Simulation summary

formula	space group	case	theory	remark	result
Ni4O8Sr	#166	(0001) slab	r2SCAN	-	surface energy per unit area 0.83 J m⁻²
Zn5N3	P63/mmc	-	r2SCAN	-	E_f 0.11 eV/atom
O9Ru3Sr	#164	-	r2SCAN	-	cell volume per atom 14.2 Å^3/atom
BInS3	#15	-	r²SCAN+rVV10	-	density 4.03 g/cm3; energy above the convex hull of competing phases 96 meV/atom; cohesive energy per atom 4.17 eV/atom
LaPtSr	#59	-	r²SCAN+rVV10	-	net magnetization 0.00 μB/atom
NTa2Zn4	#156	-	r2SCAN	-	theoretical electronic band gap 0.00 eV
IrSiTe3	R-3	-	the learned potential PET-MAD, at its own relaxed structure and not DFT's	-	V0 (MLIP-relaxed structure) 27.24 Å^3/atom; E_f (MLIP energies, MLIP-relaxed geometries) -0.237 eV/atom; energy relative to competing phases from a machine-learning potential at its own optimized geometries 99 meV/atom
SrNiC	Cm	-	r2SCAN	the magnetic order is undecided	highest magnetic moment on any atom 0.78 Bohr magnetons; net magnetization 0.00 T; magnitude of the spin polarization at the Fermi level 0.00 %; energy by which FM order is favored over the best competing order -2 meV per magnetic atom